First-principles data

Within r2SCAN meta-GGA, Ti₂TaCo₃ in Imma, #74 is found to have an a of 4.076 Å, a length of lattice vector b of 6.544 Å, a c of 11.77 Å, a density of 9.592 g cm⁻³, an average nearest-neighbor distance ⟨dNN⟩ of 2.511 Å and a minimum atomic pair distance r_min of 2.467 Å.

Within HSE06 hybrid DFT, ZnInAlTe4 in I-4 is found to have an a of 6.207 Å and a c of 11.97 Å.

ZrGa₂Al₃ in C2/c, #15 was studied in r2SCAN meta-GGA, where its a equals 5.603 Å, its length of lattice vector b equals 9.300 Å, its c equals 7.800 Å, its density equals 5.092 g cm⁻³, its average nearest-neighbor distance ⟨dNN⟩ equals 2.665 Å and its lattice parameter β (conventional cell) equals 90.43 degrees.

Mn substituting for Sc in ScCuZnAl in F-43m (1 in 8) was studied in DFT (PBEsol), where its a equals 6.192 Å, its mean dopant–neighbour distance over the 8 closest atoms equals 2.561 Å and its volume change per atom equals -1.149 %.

A 2D sheet of BiSF was studied in HSE06 hybrid DFT, where its a equals 3.913 Å and its vertical distance between the top and bottom atoms equals 2.497 Å.

Within HSE06 hybrid DFT, Cu2GaAlTe4 in Fmm2 is found to have an a of 8.500 Å, a length of lattice vector b of 8.502 Å, a c of 12.20 Å, a density of 5.532 g cm⁻³, an average nearest-neighbor distance ⟨dNN⟩ of 2.600 Å and a mean Cu–neighbor distance (4 nearest neighbors) of 2.584 Å.

Within DFT (PBEsol), Mo replacing Ti in titanium disulfide in I4₁/amd, #141 (1 in every 8 substituted) is found to have an a of 6.764 Å, a c of 9.546 Å, a mean dopant–neighbour distance over the 6 closest atoms of 2.405 Å and a volume change per atom of -1.829 %.

Within r2SCAN meta-GGA, Ag₁₂InAl₃ in P4/mmm, #123 is found to have an a of 4.067 Å and a c of 16.54 Å.

Al₄P₃As in P4̄m2, #115 was studied in r2SCAN meta-GGA, where its a equals 3.910 Å and its c equals 11.04 Å.

Within DFT (PBEsol), L12 FePt₃ in Pm3̄m, #221 (remark: not the ground state) is found to have an a of 3.858 Å. In experiments on it, a = 3.871 Å (L1_2).

Within r2SCAN meta-GGA, Ga replacing Sn in SnGe₂As₄ in P4̄2m, #111 (1 in every 4 substituted) is found to have an a of 5.494 Å, a c of 5.684 Å, a mean dopant–neighbour distance over the 4 closest atoms of 2.477 Å and a volume change per atom of -1.945 %.

In replacing Cd (next to 1 S, 1 Se and 2 Te) in Cd₄SSe₂Te in Pma2, #28 (1 in every 16 substituted) was studied in r2SCAN meta-GGA, where its a equals 8.767 Å, its length of lattice vector b equals 8.781 Å, its c equals 6.180 Å, its mean dopant–neighbour distance over the 4 closest atoms equals 2.722 Å and its volume change per atom equals 1.134 %.

Ir replacing Pd in kotulskite (palladium monotelluride) (1 in every 16 substituted) was studied in r2SCAN meta-GGA, where its a equals 4.173 Å, its c equals 5.743 Å, its mean dopant–neighbour distance over the 8 closest atoms equals 2.777 Å and its volume change per atom equals -0.337 %.

IrGa₂O₆ in Pnnm, #58 was studied in r2SCAN meta-GGA, where its a equals 4.498 Å, its length of lattice vector b equals 5.146 Å, its c equals 8.318 Å, its density equals 7.375 g cm⁻³, its average nearest-neighbor distance ⟨dNN⟩ equals 1.922 Å and its minimum atomic pair distance r_min equals 1.912 Å.

Within HSE06 hybrid DFT, Cr substituting for V in TiVO4 in Pca21 (12.5% Cr) (remark: doubtful: the cells may differ in a second way, such as a distortion that only some of them made, so their differences needn't come from the stated change) is found to have an a of 5.099 Å, a length of lattice vector b of 5.395 Å, a c of 9.101 Å, a mean dopant–neighbour distance over the 6 closest atoms of 1.967 Å and a volume change per atom of 0.411 %.

Within r2SCAN meta-GGA, In4Ga3As7 in P1 is found to have an a of 4.182 Å, a length of lattice vector b of 9.340 Å and a c of 10.27 Å.

Within r2SCAN meta-GGA, Ga replacing Ge in manganese metagermanate in C2/c, #15 (1 in every 8 substituted) (remark: not the ground state) is found to have an a of 9.872 Å, a length of lattice vector b of 9.185 Å, a c of 5.279 Å, a mean dopant–neighbour distance over the 4 closest atoms of 1.852 Å and a volume change per atom of -1.351 %.

Within r2SCAN meta-GGA, Cu replacing Ni (next to 4 C) in CsNiC₂N₂Cl in I4/mmm, #139 (1 in every 4 substituted) is found to have an a of 7.196 Å, a c of 10.86 Å, a mean dopant–neighbour distance over the 4 closest atoms of 1.951 Å and a volume change per atom of 1.213 %.

Hf₃TiS₄Se₄ in Cm, #8 was studied in HSE06+D3, where its a equals 13.90 Å, its length of lattice vector b equals 3.628 Å, its c equals 12.54 Å, its density equals 6.065 g cm⁻³, its average nearest-neighbor distance ⟨dNN⟩ equals 2.525 Å and its lattice parameter β (conventional cell) equals 117.1 degrees.

P substituting for Se in rock-salt SnSe in Fm-3m (1 in 16) was studied in r2SCAN meta-GGA, where its a equals 5.989 Å, its mean dopant–neighbour distance over the 6 closest atoms equals 2.861 Å and its volume change per atom equals -1.634 %.

Within r2SCAN meta-GGA, Fe₅CoGe₆ in P2/m, #10 (remark: doubtful: the cell may not be fully relaxed) is found to have an a of 5.019 Å, a length of lattice vector b of 4.035 Å and a c of 8.483 Å.

HfMoSi in Pnma, #62 was studied in r2SCAN meta-GGA, where its a equals 6.932 Å, its length of lattice vector b equals 3.482 Å and its c equals 8.172 Å.

RhMnSe₄ in P2/m, #10 was studied in r2SCAN+rVV10, where its a equals 5.316 Å, its length of lattice vector b equals 3.650 Å, its c equals 6.189 Å, its density equals 6.551 g cm⁻³, its average nearest-neighbor distance ⟨dNN⟩ equals 2.482 Å and its lattice parameter β (conventional cell) equals 90.27 degrees.

Within r2SCAN meta-GGA, PdCu₃ in P6₃/mmc, #194 is found to have an a of 5.205 Å, a c of 4.222 Å, a density of 9.960 g cm⁻³, an average nearest-neighbor distance ⟨dNN⟩ of 2.559 Å and a minimum atomic pair distance r_min of 2.545 Å.

Within r2SCAN meta-GGA, Ga substituting for Ti (6-fold site) in TiO in P-62m (1 in 18) is found to have an a of 4.975 Å, a c of 2.915 Å, a mean dopant–neighbour distance over the 6 closest atoms of 2.254 Å and a volume change per atom of 1.521 %.

Al₄NP₂As in Pmm2, #25 was studied in r2SCAN meta-GGA, where its a equals 3.697 Å, its length of lattice vector b equals 7.523 Å, its c equals 5.151 Å, its density equals 3.000 g cm⁻³, its average nearest-neighbor distance ⟨dNN⟩ equals 2.153 Å and its mean As–neighbor distance (4 nearest neighbors) equals 2.433 Å.

Within r2SCAN meta-GGA, Pt₃Ga in I4/mcm, #140 is found to have an a of 5.508 Å, a c of 7.914 Å, a density of 18.12 g cm⁻³, an average nearest-neighbor distance ⟨dNN⟩ of 2.604 Å and a mean Ga–neighbor distance (12 nearest neighbors) of 2.775 Å. Measurements on it find a = 5.492, c = 7.81 Å (γ1', SiU3 type).

Li replacing Al in aluminum nitride in F4̄3m, #216 (1 in every 27 substituted) was studied in r2SCAN meta-GGA, where its a equals 4.379 Å, its mean dopant–neighbour distance over the 4 closest atoms equals 2.054 Å and its volume change per atom equals 0.645 %.

Within r2SCAN+D3(BJ), Ca₃Cu₂O₄Br₂ in I4/mmm, #139 is found to have an a of 3.832 Å and a c of 23.39 Å. In experiments on it, a = 3.865, c = 23.62 Å (powder).

Within r2SCAN+D3(BJ), Cl replacing S (next to 1 Hf and 2 Ta) in HfTa₂Pt₂S₁₀ in P1̄, #2 (1 in every 20 substituted) is found to have an a of 3.500 Å, a length of lattice vector b of 6.747 Å, a c of 13.23 Å, a mean dopant–neighbour distance over the 3 closest atoms of 2.676 Å and a volume change per atom of 0.084 %.

Within r2SCAN meta-GGA, Sc₂TaC₂ in C2/c, #15 is found to have an a of 5.585 Å, a length of lattice vector b of 9.773 Å, a c of 5.601 Å, a density of 6.727 g cm⁻³, an average nearest-neighbor distance ⟨dNN⟩ of 2.179 Å and a lattice parameter β (conventional cell) of 107.8 degrees.

TaIr₂ in P1̄, #2 was studied in r2SCAN meta-GGA, where its a equals 3.966 Å, its length of lattice vector b equals 4.810 Å, its c equals 5.523 Å, its density equals 20.33 g cm⁻³, its average nearest-neighbor distance ⟨dNN⟩ equals 2.721 Å and its mean Ta–neighbor distance (12 nearest neighbors) equals 2.810 Å.